{"compound": "the reaction Ru(hfac)2(CO)2* → Ru(hfac)2(CO)* + CO* on Ru(0001) precovered with 5.0 H per nm²", "system": "1.59 nm² cell, hfac: hexafluoroacetylacetonate", "method": "r2SCAN+rVV10//rev-vdW-DF2", "remark": "the same calculation in rev-vdW-DF2 missed its lab check on clean surfaces' barriers; the search may have missed a lower arrangement of the layer; any barrier to entering the layer is left out", "transition-state energy relative to the gas-phase reactant [eV]": -3.78}